DFT results

[r²SCAN] vacant oxygen site near the boundary between amorphous Al2O3 and the (-201) face of β-phase Ga2O3, site in the amorphous Al2O3 film, 0.7 Å off interface 2, bonds to 2 aluminum and 2 gallium (remark: one site in one model; a metastable level in HSE06; a lower structure may be missing; the same calculation in HSE06 missed its lab check): E(+2/+1) − E_V(β-Ga2O3) = 2.92 eV